| compound | system | method | remark | defect segregation energy with respect to bulk TiSi2 (negative = bound) [eV] |
|---|---|---|---|---|
| diffusion of the pair of substitutional C and a vacancy on Si sites along the (131) twin boundary in C54 TiSi2 | with a the shortest axis and c the longest | DFT-r2SCAN | not checked against measurements | -1.66 |
| diffusion of the pair of substitutional S and a vacancy on Si sites along the coincidence interface of C54 TiSi2(001) with Si-terminated 3C-SiC(111) | SiC strained 1.6% and 1% to fit a 3:7 ratio of surface cells at 10.7° rotation, in the setting with a shortest and c longest | RPBE | the same calculation in r2SCAN missed its lab check; an idealized interface | -2.27 |
| diffusion of the Ti self-interstitial along the coincidence interface of C54 TiSi2(001) with N-terminated wurtzite AlN(000-1) | matched at 4:9 surface cells, rotated by 0.1°, AlN strained by 2.5% and 1.9%, with a the shortest axis and c the longest | DFT-PBEsol | the same calculation in r2SCAN missed its lab check; an idealized interface; the defect's lowest form includes an antisite, and might come apart | -3.07 |
| diffusion of the interstitial C along the coincidence interface of C54 TiSi2(001) with Ta-terminated WC-type TaN(0001) | TaN strained -1.2% and -1.8% to fit a 7:19 ratio of surface cells at 4.2° rotation, in the setting with a shortest and c longest | DFT-r2SCAN | this method missed its lab check; an idealized interface; the host has moments that may be an artifact; not relaxed in its magnetic state | -2.19 |